Calculated properties

Compound; Symmetry; System; Theory; Result
tetragonal TaB (tantalum monoboride); #141; (110) surface plane; r2SCAN; surface energy 3.35 J/m2
orthorhombic ReRb3O5; #19; -; r2SCAN; "density 4.10 g/cm³; energy above competing phases 60 meV/atom; cohesive energy 4.57 eV/atom"
trigonal SnCuBaAgS4; #144; temperature: 300; Boltzmann equation in PET-MAD, on a structure that the potential relaxed and DFT didn't; "share of the lattice thermal conductivity that is tunnelling between modes at 300 K by the Boltzmann equation in a learned potential 22.00 %; share of the heat-carrying phonons' scattering that is by four-phonon collisions at 300 K by the Boltzmann equation in a learned potential 14.1 %; free path beyond which half of the heat is carried at 300 K by the Boltzmann equation in a learned potential 35.1 nm; lattice thermal conductivity along a at 300 K by the Boltzmann equation in a learned potential 0.77 W/(m K); lattice thermal conductivity along b at 300 K by the Boltzmann equation in a learned potential 0.77 W/(m K); lattice thermal conductivity along c at 300 K by the Boltzmann equation in a learned potential 0.81 W/(m K)"
ReRuB4; P-6m2; -; LDA; "reflectance at 58.4 nm by TDDFT 40.4 %; reflectance at 30.4 nm by TDDFT 1.05 %; depth of absorption at 58.4 nm by TDDFT 5.7 nm; depth of absorption at 30.4 nm by TDDFT 31.3 nm"
trigonal Ta3Sr2NaO9; #165; -; r2SCAN, from the optical spectrum; plasma energy of the free electrons 3.95 eV
monoclinic ZnSiSe3; #8; -; r2SCAN+rVV10; calculated band gap 0.85 eV
Ca2Th3BAs3; P63/mcm; -; r2SCAN; "shear modulus 37 GPa; Young's modulus 94.8 GPa"
monoclinic LaSbS3; #14; -; r2SCANh; "electronic permittivity 7.60; lowest optical vibration at Γ 51 cm⁻¹; highest vibration at Γ, with the longitudinal shift 371 cm⁻¹"
tetragonal HgMg5Si; #123; -; r2SCAN; magnetic moment 0.00 μB/atom
ThCoGe; Pnma; -; r2SCAN; formation energy -0.56 eV/atom
MnSn4; Im-3m; -; r2SCAN; formation energy 0.09 eV/atom
Pd6PH2; P4/mmm; -; r2SCAN; calculated band gap 0.00 eV